Relaxed structures from a DFT study of these cases:
- an O vacancy with added F near the interface of monoclinic HfO2(001) on amorphous SiO2
- an O vacancy near the interface of monoclinic HfO2(001) on amorphous SiO2

They can include metastable forms and reference structures, such as a clean host or a free molecule. Learned potentials proposed many of the starting structures, and made any amorphous part.

A periodic cell (FHf50O177Si39, net moment 1 μB), relaxed in r2SCAN:
267
Lattice="11.4649 0 0 0.1224 11.5557 0 0 0 26.6217" pbc="T T T"
O 0.524 4.078 0.044
O 10.483 1.833 0.095
O 2.87 8.642 0.08
O 7.928 8.84 0.113
O 3.44 11.318 0.082
O 1.162 6.73 0.192
O 6.136 4.164 0.293
O 2.769 2.293 0.505
O 9.639 5.293 0.531
O 0.578 9.308 0.504
O 7.441 0.248 0.621
Hf 5.666 11.402 0.689
O 5.45 7.014 0.75
Hf 3.539 6.781 0.942
Hf 9.986 9.017 0.973
Hf 0.77 2.232 1.213
Hf 7.746 4.492 1.231
Hf 9.113 0.787 1.397
Hf 4.715 3.193 1.381
Hf 2.398 10.097 1.542
Hf 0.127 5.583 1.577
O 3.602 4.9 1.744
Hf 6.816 7.986 1.679
O 1.181 0.312 1.766
O 8.294 2.686 1.796
O 5.849 9.726 1.888
O 10.623 7.354 1.994
O 5.467 1.448 2.36
O 10.122 10.69 2.393
O 0.909 3.771 2.537
O 7.742 6.164 2.457
O 3.284 8.356 2.558
O 10.806 1.748 2.732
O 8.608 8.669 2.724
O 6.286 4.024 2.815
O 1.672 6.275 2.811
O 3.852 10.969 2.767
O 3.539 2.856 3.227
O 10.328 5.119 3.231
O 8.136 0.56 3.285
O 1.242 9.738 3.266
O 5.882 7.578 3.498
Hf 0.207 0.004 3.648
Hf 7.129 2.293 3.68
Hf 2.614 4.622 3.693
Hf 9.49 6.971 3.708
Hf 4.829 9.351 3.745
Hf 3.964 1.054 4.025
Hf 10.861 3.354 4.145
Hf 1.768 7.934 4.123
Hf 8.66 10.303 4.096
Hf 6.313 5.686 4.173
O 1.928 0.794 4.4
O 8.851 3.041 4.485
O 4.316 5.386 4.477
O 6.648 10.031 4.454
O 11.221 7.564 4.555
O 5.857 1.311 5.032
O 10.543 10.552 5.041
O 1.308 3.638 5.097
O 8.218 5.926 5.109
O 3.643 8.248 5.153
O 11.142 1.471 5.331
O 4.366 10.729 5.342
O 6.594 3.773 5.377
O 2.054 6.079 5.406
O 8.943 8.384 5.378
O 3.584 2.049 5.903
O 1.357 8.972 5.914
O 8.275 11.289 5.935
O 10.497 4.372 5.957
O 5.956 6.579 6.063
Hf 1.579 1.746 6.286
Hf 8.485 4.042 6.321
Hf 10.848 8.619 6.34
Hf 6.272 10.953 6.299
Hf 3.918 6.352 6.378
Hf 9.905 0.414 6.705
Hf 5.301 2.743 6.713
Hf 3.101 9.659 6.74
Hf 0.773 5.066 6.79
Hf 7.695 7.348 6.789
O 2.132 11.457 7.027
O 8.957 2.226 7.12
O 6.699 9.109 7.092
O 4.378 4.536 7.155
O 11.294 6.849 7.221
O 10.873 10.272 7.643
O 6.206 1.044 7.658
O 1.646 3.357 7.721
O 8.562 5.631 7.757
O 4.002 7.957 7.758
O 0.09 1.296 7.946
O 4.777 10.52 7.934
O 7.011 3.607 7.971
O 2.444 5.917 8.019
O 9.342 8.186 8.043
O 8.836 0.084 8.529
O 2 9.324 8.489
O 4.286 2.439 8.554
O 11.137 4.719 8.63
O 6.678 7.026 8.723
Hf 7.91 1.853 8.906
Hf 1.091 11.125 8.873
Hf 3.329 4.218 9.006
Hf 5.658 8.803 8.957
Hf 10.228 6.526 9.076
Hf 4.71 0.595 9.295
Hf 7.096 5.143 9.342
Hf 0.164 2.904 9.38
Hf 2.507 7.569 9.435
Hf 9.386 9.831 9.36
O 2.711 0.259 9.662
O 7.396 9.551 9.704
O 9.621 2.458 9.864
O 5.107 4.93 9.879
O 0.501 7.176 9.876
O 11.268 10.138 10.206
O 6.605 0.838 10.26
O 2.023 3.17 10.312
O 8.871 5.437 10.438
O 4.418 7.771 10.39
O 0.461 1 10.545
O 7.31 3.31 10.536
O 5.153 10.244 10.52
O 2.698 5.729 10.585
O 9.7 7.932 10.755
O 4.33 1.618 11.087
O 2.117 8.857 11.095
O 8.973 10.938 11.147
O 11.243 3.878 11.251
Hf 2.323 1.181 11.54
Hf 9.219 3.632 11.591
Hf 7.062 10.44 11.6
Hf 4.521 5.802 11.675
F 6.708 6.029 11.709
Hf 0.153 8.284 11.696
Hf 6.136 2.19 11.818
Hf 10.758 11.537 11.833
Hf 3.877 9.418 11.903
Hf 1.608 4.569 12.027
O 7.487 8.685 12.298
O 3.054 11.113 12.348
Hf 8.529 7.043 12.404
O 5.049 3.813 12.622
O 1.433 6.929 12.611
O 11.003 9.84 12.72
O 9.658 1.647 12.802
O 7.221 0.659 12.884
O 2.549 2.832 12.866
O 7.646 3.067 13.046
O 3.967 7.695 13.046
O 0.72 0.647 13.133
O 9.359 4.968 13.086
O 5.49 10.45 13.103
O 10.498 7.09 13.197
O 3.197 5.386 13.338
O 4.777 1.517 13.638
Si 3.994 3.01 13.589
Si 2.665 6.9 13.646
Si 8.267 1.692 13.651
O 0.485 4.765 13.651
Si 10.616 5.579 13.945
O 1.592 9.82 14.291
Si 5.173 11.53 14.266
O 8.124 6.981 14.369
Si 0.856 11.303 14.467
O 3.821 3.43 15.096
O 2.252 7.405 15.133
O 3.96 10.933 15.115
O 10.806 11.079 15.058
O 8.202 1.667 15.276
O 6.163 0.198 15.406
O 10.416 5.397 15.546
Si 1.57 8.81 15.576
O 8.931 9.198 15.562
O 1.577 0.436 15.69
Si 8.254 7.718 15.778
O 11.478 8.68 15.97
Si 10.334 9.844 16.011
Si 6.89 1.365 16.238
Si 2.919 11.113 16.322
O 5.983 2.713 16.417
O 6.787 7.851 16.42
Si 4.59 3.562 16.496
O 4.771 5.149 16.732
O 2.393 9.617 16.733
O 9.091 6.974 16.983
Si 10.289 5.895 17.078
O 10.227 10.418 17.502
O 3.452 0.335 17.565
O 3.548 2.989 17.58
O 0.209 6.585 17.555
O 4.587 7.703 17.646
O 7.205 0.783 17.715
Si 6.094 8.317 17.785
Si 4.228 6.135 17.906
O 6.322 9.905 17.868
O 2.655 5.977 18.138
O 10.03 4.744 18.237
Si 3.09 1.685 18.397
O 1.509 1.673 18.702
Si 7.031 11.081 18.726
Si 1.242 6.391 18.775
Si 10.065 10.612 19.083
O 5.032 5.635 19.217
O 6.668 7.701 19.187
O 8.466 10.686 19.39
O 10.729 0.396 19.511
O 1.388 7.754 19.614
O 3.972 1.717 19.732
Si 10.732 4.419 19.698
O 0.67 5.229 19.742
Si 0.396 1.485 19.87
O 10.771 9.386 19.88
O 5.942 11.37 19.883
O 11.051 2.869 19.975
Si 6.163 6.427 20.045
O 7.411 5.462 20.332
Si 0.752 8.943 20.477
O 1.823 10.171 20.457
Si 4.83 0.776 20.714
O 9.818 4.874 20.959
O 1.202 1.041 21.23
O 5.865 1.702 21.527
O 5.46 6.811 21.465
Si 8.345 5.02 21.574
Si 2.202 11.265 21.609
O 3.813 11.548 21.6
O 5.227 4.184 21.972
O 0.56 8.495 22.029
O 7.761 3.6 22.162
Si 6.26 3 22.379
Si 5.029 5.689 22.551
O 8.3 6.194 22.716
O 1.702 10.622 23.035
O 3.536 5.816 23.091
Si 0.738 9.334 23.4
O 5.991 5.818 23.848
O 6.062 2.486 23.913
O 10.759 9.798 23.94
Si 7.378 6.596 24.007
O 10.118 0.69 24.32
O 7.093 8.158 24.267
O 11.231 2.976 24.406
O 1.691 4.688 24.352
O 8.264 10.404 24.495
O 3.527 1.426 24.581
Si 3.206 5.174 24.551
O 1.325 8.399 24.582
O 10.685 5.489 24.752
Si 9.794 10.755 24.795
Si 4.802 2.43 24.901
O 4.122 3.885 24.931
Si 0.318 4.353 25.057
Si 11.082 1.602 25.196
O 8.12 6.015 25.333
Si 7.257 9.41 25.3
O 1.118 1.059 25.659
O 3.443 6.226 25.697
O 5.926 10.197 25.72
Si 9.671 6.207 25.78
Si 2.751 1.088 25.968
O 10.124 7.719 25.998
Si 1.37 8.214 26.182
O 5.207 1.827 26.371
O 9.964 10.76 26.413

A periodic cell (FHf50O177Si39, charge -1), relaxed in r2SCAN:
267
Lattice="11.4649 0 0 0.1224 11.5557 0 0 0 26.6217" pbc="T T T"
O 0.525 4.08 0.049
O 10.489 1.83 0.098
O 2.867 8.646 0.081
O 7.925 8.834 0.108
O 3.446 11.322 0.081
O 1.161 6.73 0.193
O 6.145 4.17 0.298
O 2.768 2.298 0.502
O 9.632 5.295 0.52
O 0.574 9.309 0.508
O 7.442 0.245 0.62
O 5.442 7.02 0.745
Hf 5.666 11.403 0.702
Hf 3.534 6.783 0.952
Hf 9.982 9.017 0.979
Hf 0.772 2.231 1.224
Hf 7.751 4.489 1.244
Hf 9.111 0.787 1.406
Hf 4.722 3.197 1.392
Hf 2.398 10.098 1.548
Hf 0.124 5.582 1.585
O 3.607 4.901 1.744
Hf 6.811 7.982 1.683
O 1.184 0.314 1.764
O 8.299 2.683 1.797
O 5.848 9.725 1.885
O 10.617 7.351 1.989
O 5.465 1.443 2.358
O 10.119 10.687 2.39
O 0.906 3.77 2.541
O 7.737 6.163 2.457
O 3.283 8.353 2.553
O 10.806 1.744 2.735
O 8.604 8.668 2.719
O 6.285 4.017 2.819
O 1.673 6.271 2.807
O 3.854 10.969 2.766
O 3.539 2.856 3.227
O 10.321 5.115 3.225
O 8.133 0.559 3.284
O 1.241 9.738 3.261
O 5.875 7.575 3.494
Hf 0.206 0.004 3.658
Hf 7.126 2.291 3.697
Hf 2.609 4.62 3.706
Hf 9.484 6.971 3.714
Hf 4.826 9.351 3.753
Hf 3.959 1.054 4.037
Hf 1.768 7.931 4.13
Hf 8.654 10.301 4.104
Hf 10.858 3.353 4.16
Hf 6.307 5.683 4.187
O 1.925 0.792 4.398
O 6.643 10.03 4.45
O 8.848 3.038 4.487
O 4.313 5.375 4.482
O 11.218 7.56 4.548
O 5.851 1.313 5.031
O 10.539 10.556 5.039
O 1.309 3.638 5.099
O 8.217 5.927 5.106
O 3.638 8.253 5.146
O 11.139 1.472 5.333
O 4.364 10.734 5.339
O 6.593 3.772 5.381
O 2.053 6.079 5.406
O 8.941 8.387 5.368
O 3.578 2.049 5.908
O 1.348 8.98 5.896
O 8.267 11.29 5.929
O 10.494 4.37 5.957
O 5.951 6.579 6.061
Hf 1.571 1.746 6.303
Hf 8.48 4.041 6.334
Hf 10.844 8.614 6.343
Hf 6.264 10.957 6.306
Hf 3.912 6.329 6.403
Hf 9.898 0.41 6.717
Hf 5.284 2.758 6.738
Hf 3.093 9.656 6.74
Hf 0.778 5.06 6.816
Hf 7.687 7.352 6.795
O 2.135 11.461 7.029
O 8.955 2.225 7.121
O 6.692 9.113 7.081
O 4.389 4.537 7.172
O 11.291 6.849 7.215
O 10.864 10.264 7.642
O 6.194 1.04 7.66
O 1.61 3.335 7.725
O 3.996 7.952 7.746
O 8.554 5.63 7.754
O 0.073 1.269 7.948
O 4.768 10.515 7.935
O 7.007 3.604 7.973
O 2.43 5.896 8.025
O 9.334 8.188 8.025
O 8.82 0.077 8.522
O 1.972 9.319 8.452
O 4.285 2.436 8.58
O 11.12 4.725 8.634
O 6.697 7.046 8.714
Hf 7.894 1.849 8.91
Hf 1.084 11.111 8.88
Hf 5.648 8.802 8.963
Hf 3.327 4.206 9.108
Hf 10.221 6.539 9.082
Hf 4.705 0.586 9.31
Hf 7.091 5.151 9.348
Hf 0.139 2.892 9.374
Hf 2.499 7.57 9.424
Hf 9.375 9.818 9.367
O 2.711 0.231 9.669
O 7.384 9.559 9.699
O 5.116 5.003 9.832
O 9.6 2.428 9.869
O 0.464 7.227 9.862
O 11.253 10.132 10.212
O 6.604 0.837 10.264
O 1.981 3.092 10.302
O 4.411 7.789 10.373
O 0.454 0.97 10.545
O 7.292 3.317 10.535
O 8.878 5.445 10.452
O 5.155 10.248 10.529
O 2.571 5.846 10.618
O 9.657 7.953 10.731
O 2.119 8.891 11.044
O 4.331 1.589 11.111
O 8.964 10.938 11.147
O 11.235 3.832 11.24
Hf 2.319 1.141 11.551
Hf 9.225 3.629 11.588
Hf 4.458 5.724 11.639
Hf 7.056 10.435 11.605
F 6.7 5.998 11.681
Hf 0.154 8.323 11.694
Hf 6.135 2.188 11.826
Hf 10.746 11.546 11.836
Hf 3.873 9.384 11.894
Hf 1.687 4.482 11.969
O 7.477 8.677 12.29
Hf 8.502 7.022 12.363
O 3.062 11.087 12.374
O 5.07 3.802 12.669
O 11 9.865 12.744
O 9.664 1.639 12.821
O 1.414 7.235 12.816
O 7.225 0.653 12.893
O 2.563 2.763 12.894
O 7.65 3.061 13.047
O 0.717 0.645 13.141
O 9.378 4.935 13.092
O 10.454 7.085 13.133
O 4.021 7.693 13.056
O 5.501 10.435 13.116
O 3.133 5.42 13.313
Si 4.006 2.976 13.599
O 0.542 4.846 13.575
O 4.801 1.499 13.672
Si 8.268 1.691 13.654
Si 2.703 6.953 13.694
Si 10.649 5.591 13.89
O 8.093 6.944 14.342
O 1.625 9.843 14.331
Si 5.19 11.509 14.279
Si 0.872 11.31 14.48
O 3.811 3.43 15.099
O 3.984 10.924 15.15
O 10.837 11.069 15.107
O 2.4 7.445 15.228
O 8.205 1.675 15.282
O 6.184 0.18 15.422
O 10.472 5.404 15.503
O 8.973 9.146 15.512
Si 1.622 8.82 15.602
O 1.603 0.479 15.685
Si 8.257 7.686 15.739
O 11.521 8.647 15.965
Si 10.362 9.794 15.999
Si 6.894 1.367 16.237
Si 2.926 11.144 16.332
O 5.981 2.714 16.417
O 6.805 7.869 16.41
Si 4.595 3.577 16.485
O 4.778 5.168 16.711
O 2.379 9.669 16.782
O 9.081 6.926 16.948
Si 10.301 5.873 17.035
O 10.195 10.322 17.506
O 3.468 0.376 17.57
O 3.566 3.032 17.598
O 0.197 6.579 17.558
O 4.599 7.719 17.638
O 7.212 0.8 17.724
Si 6.111 8.325 17.773
Si 4.228 6.152 17.882
O 6.34 9.912 17.876
O 2.656 5.994 18.129
O 10.045 4.711 18.194
Si 3.103 1.722 18.4
O 1.521 1.713 18.699
Si 7.039 11.095 18.728
Si 1.236 6.379 18.766
Si 10.064 10.592 19.074
O 5.024 5.643 19.197
O 6.676 7.7 19.178
O 10.756 0.379 19.443
O 8.472 10.708 19.405
O 1.365 7.732 19.625
O 3.974 1.743 19.746
Si 10.727 4.4 19.665
O 0.675 5.196 19.718
Si 0.396 1.48 19.844
O 10.762 9.388 19.913
O 5.941 11.383 19.88
O 11.027 2.848 19.969
Si 6.157 6.426 20.027
O 7.397 5.45 20.314
Si 0.746 8.929 20.487
O 1.828 10.148 20.456
Si 4.828 0.786 20.714
O 9.809 4.874 20.918
O 1.19 1.022 21.207
O 5.453 6.809 21.45
O 5.865 1.7 21.539
Si 8.343 5.022 21.55
Si 2.198 11.255 21.597
O 3.808 11.549 21.588
O 5.226 4.183 21.97
O 0.565 8.484 22.04
O 7.762 3.604 22.153
Si 6.261 3.004 22.383
Si 5.03 5.691 22.544
O 8.301 6.205 22.684
O 1.702 10.621 23.028
O 3.539 5.822 23.091
Si 0.738 9.335 23.405
O 6.002 5.827 23.83
O 6.071 2.496 23.918
O 10.757 9.805 23.932
Si 7.389 6.608 23.984
O 10.119 0.693 24.322
O 7.096 8.168 24.252
O 11.236 2.976 24.411
O 1.699 4.683 24.354
O 8.264 10.408 24.494
O 3.534 1.436 24.583
Si 3.21 5.181 24.555
O 1.324 8.405 24.588
O 10.697 5.492 24.75
Si 9.794 10.758 24.797
Si 4.809 2.439 24.908
O 4.134 3.896 24.925
Si 0.325 4.354 25.063
Si 11.088 1.601 25.201
O 8.135 6.023 25.301
Si 7.256 9.413 25.3
O 1.124 1.05 25.648
O 3.441 6.234 25.697
O 5.926 10.201 25.718
Si 9.677 6.212 25.774
Si 2.755 1.091 25.97
O 10.129 7.724 25.992
Si 1.367 8.216 26.189
O 5.213 1.836 26.375
O 9.966 10.757 26.411

A periodic cell (FHf50O177Si39, charge +1), relaxed in r2SCAN:
267
Lattice="11.4649 0 0 0.1224 11.5557 0 0 0 26.6217" pbc="T T T"
O 0.551 4.095 0.029
O 10.491 1.861 0.086
O 2.885 8.656 0.072
O 7.951 8.871 0.119
O 3.445 11.327 0.074
O 1.182 6.744 0.191
O 6.124 4.173 0.269
O 2.775 2.302 0.494
O 0.591 9.324 0.492
O 7.448 0.277 0.608
O 9.672 5.296 0.552
O 5.477 7.029 0.738
Hf 5.676 11.42 0.669
Hf 3.564 6.798 0.921
Hf 10.004 9.034 0.971
Hf 0.78 2.247 1.2
Hf 7.74 4.517 1.196
Hf 9.123 0.806 1.382
Hf 4.712 3.208 1.36
Hf 2.405 10.112 1.531
Hf 0.145 5.597 1.568
O 3.601 4.919 1.732
Hf 6.834 8.01 1.668
O 1.188 0.327 1.764
O 8.298 2.713 1.779
O 5.86 9.749 1.881
O 10.648 7.377 2
O 5.472 1.469 2.347
O 7.755 6.182 2.438
O 10.133 10.709 2.399
O 0.918 3.787 2.525
O 3.293 8.373 2.551
O 10.815 1.765 2.728
O 8.623 8.686 2.731
O 6.292 4.05 2.788
O 1.676 6.293 2.82
O 3.857 10.986 2.759
O 3.543 2.874 3.217
O 10.349 5.141 3.236
O 8.143 0.578 3.271
O 1.247 9.752 3.264
O 5.893 7.601 3.483
Hf 0.214 0.018 3.641
Hf 7.141 2.317 3.647
Hf 2.622 4.639 3.68
Hf 9.511 6.986 3.7
Hf 4.839 9.371 3.726
Hf 3.973 1.073 4.003
Hf 10.87 3.37 4.13
Hf 6.326 5.708 4.139
Hf 1.775 7.951 4.113
Hf 8.677 10.326 4.09
O 1.937 0.806 4.397
O 6.663 10.048 4.448
O 8.86 3.056 4.478
O 4.325 5.421 4.453
O 11.233 7.575 4.574
O 5.868 1.333 5.012
O 1.314 3.654 5.085
O 8.223 5.947 5.088
O 3.65 8.271 5.146
O 10.559 10.568 5.06
O 11.151 1.487 5.338
O 6.599 3.799 5.346
O 4.373 10.746 5.33
O 2.065 6.098 5.41
O 8.965 8.406 5.396
O 3.595 2.055 5.89
O 10.502 4.4 5.947
O 1.367 8.99 5.921
O 8.288 11.325 5.925
O 5.966 6.613 6.036
Hf 1.593 1.756 6.269
Hf 8.489 4.068 6.299
Hf 3.936 6.376 6.346
Hf 6.285 10.988 6.272
Hf 10.865 8.63 6.352
Hf 9.915 0.428 6.706
Hf 5.324 2.763 6.672
Hf 3.11 9.684 6.72
Hf 0.767 5.087 6.767
Hf 7.706 7.365 6.764
O 2.123 11.462 7.038
O 8.988 2.252 7.12
O 4.359 4.545 7.102
O 6.73 9.152 7.096
O 11.309 6.874 7.25
O 6.215 1.072 7.635
O 1.644 3.377 7.693
O 8.575 5.675 7.719
O 10.884 10.281 7.692
O 4.009 7.982 7.754
O 7.024 3.637 7.936
O 4.784 10.543 7.91
O 0.101 1.303 7.967
O 2.452 5.947 8.027
O 9.349 8.198 8.107
O 8.837 0.094 8.53
O 4.281 2.452 8.512
O 2.009 9.322 8.504
O 11.163 4.736 8.62
O 6.661 7.053 8.663
Hf 7.938 1.902 8.889
Hf 3.316 4.212 8.933
Hf 5.695 8.831 8.913
Hf 1.083 11.133 8.885
Hf 10.217 6.518 9.103
Hf 4.701 0.628 9.24
Hf 7.107 5.194 9.325
Hf 0.147 2.916 9.368
Hf 2.535 7.579 9.388
Hf 9.397 9.855 9.382
O 2.693 0.303 9.635
O 7.409 9.557 9.735
O 5.083 4.916 9.807
O 9.633 2.475 9.881
O 0.544 7.144 9.922
O 6.587 0.878 10.218
O 2.024 3.166 10.282
O 8.936 5.35 10.283
O 11.303 10.115 10.311
O 4.437 7.748 10.378
O 7.294 3.344 10.486
O 5.123 10.262 10.473
O 0.418 0.995 10.593
O 2.832 5.595 10.609
O 9.762 7.938 10.915
O 4.322 1.61 11.058
O 2.156 8.876 11.081
O 8.957 11.012 11.125
O 11.268 3.937 11.243
F 6.638 6.099 11.395
Hf 2.325 1.224 11.498
Hf 6.997 10.601 11.532
Hf 9.206 3.769 11.575
Hf 4.628 5.933 11.566
Hf 0.271 8.262 11.651
Hf 6.129 2.264 11.757
Hf 3.9 9.496 11.904
Hf 10.717 11.536 11.892
Hf 1.551 4.582 12.025
O 2.963 11.128 12.313
O 5.005 3.903 12.434
O 1.542 6.851 12.495
O 7.385 8.949 12.451
O 9.644 1.62 12.808
O 2.553 2.889 12.828
O 10.602 9.646 12.783
O 7.187 0.734 12.853
O 7.623 3.128 13
O 4.01 7.733 13.002
Hf 9.057 8.183 13.041
O 5.408 10.614 13.043
O 0.65 0.566 13.193
O 9.573 4.779 13.184
O 3.338 5.394 13.253
O 10.743 7.039 13.442
Si 3.999 3.176 13.526
O 4.807 1.684 13.598
Si 8.249 1.762 13.621
Si 2.739 6.872 13.587
O 0.666 4.758 13.755
Si 10.725 5.482 14.043
Si 5.033 0.14 14.22
O 1.513 9.785 14.261
O 8.184 6.925 14.379
Si 0.823 11.279 14.548
O 3.889 3.577 15.043
O 3.889 11.161 15.029
O 2.281 7.382 15.054
O 10.774 11.022 15.116
O 8.193 1.714 15.243
O 9.105 8.991 15.299
O 6.14 0.262 15.379
O 10.471 5.25 15.634
Si 1.644 8.787 15.56
O 1.498 0.373 15.803
Si 8.314 7.574 15.826
Si 10.367 9.751 16.033
O 0.133 8.694 16.123
Si 6.896 1.413 16.221
Si 2.953 11.144 16.328
O 6 2.762 16.405
Si 4.617 3.619 16.472
O 6.898 7.869 16.487
O 2.574 9.583 16.633
O 4.814 5.19 16.77
O 9.198 6.928 17.021
Si 10.365 5.798 17.14
O 3.546 2.998 17.497
O 9.931 10.207 17.49
O 3.463 0.345 17.589
O 0.304 6.468 17.57
O 7.223 0.816 17.687
O 4.673 7.722 17.694
Si 6.173 8.344 17.844
O 6.395 9.931 17.871
Si 4.311 6.157 17.973
O 10.043 4.712 18.326
O 2.748 5.99 18.255
Si 3.102 1.732 18.377
O 1.522 1.742 18.668
Si 7.041 11.143 18.732
Si 1.291 6.32 18.836
Si 10.016 10.585 19.063
O 5.16 5.651 19.247
O 6.757 7.745 19.243
O 10.795 0.348 19.269
O 8.455 10.794 19.469
O 3.974 1.8 19.716
O 1.324 7.698 19.654
Si 0.39 1.45 19.794
Si 10.763 4.366 19.772
O 0.732 5.128 19.776
O 5.903 11.425 19.834
O 10.747 9.392 19.879
O 11.002 2.794 19.994
Si 6.266 6.458 20.097
O 7.522 5.509 20.384
O 1.827 10.109 20.44
Si 0.717 8.918 20.489
Si 4.81 0.826 20.692
O 9.894 4.845 21.053
O 1.152 0.97 21.159
O 3.666 0.017 21.543
O 5.856 1.718 21.524
O 5.533 6.838 21.501
Si 8.409 5.01 21.64
Si 2.191 11.232 21.569
O 5.268 4.21 21.963
O 0.51 8.497 22.042
O 7.787 3.586 22.174
Si 6.276 3.009 22.379
Si 5.066 5.706 22.563
O 8.347 6.162 22.801
O 1.71 10.612 23.009
O 3.563 5.837 23.073
Si 0.736 9.34 23.404
O 6.064 2.497 23.909
O 6.005 5.811 23.879
O 10.776 9.822 23.967
Si 7.392 6.583 24.06
O 10.115 0.716 24.319
O 1.686 4.748 24.326
O 7.12 8.151 24.291
O 11.261 2.99 24.39
Si 3.211 5.196 24.53
O 8.274 10.417 24.494
O 3.527 1.428 24.567
O 1.337 8.402 24.576
O 10.67 5.489 24.755
Si 9.8 10.782 24.802
Si 4.795 2.44 24.886
O 4.103 3.89 24.908
Si 0.329 4.374 25.044
Si 11.091 1.623 25.186
Si 7.274 9.421 25.301
O 8.11 6.011 25.411
O 1.12 1.064 25.655
O 3.465 6.24 25.682
O 5.937 10.202 25.715
Si 9.682 6.211 25.803
Si 2.755 1.094 25.957
O 10.131 7.724 26.008
Si 1.385 8.226 26.175
O 5.202 1.837 26.357
O 9.97 10.789 26.422
